amorphous-phase InGaZnO4, O atom (bonded to 1 In, 1 Ga and 2 Zn; 3.85 Å from the defect) at an O vacancy holding two H (charge 0; as two H on metals; the missing O was bonded to 1 In and 2 Ga; nearest metals Ga at 2.0 Å, Ga at 2.0 Å, In at 2.4 Å, Zn at 2.9 Å and Zn at 3.0 Å) by HSE06 on r²SCAN geometries (remark: such values missed their lab check; a learned potential made the glass) => ¹⁷O C_Q -2.47 MHz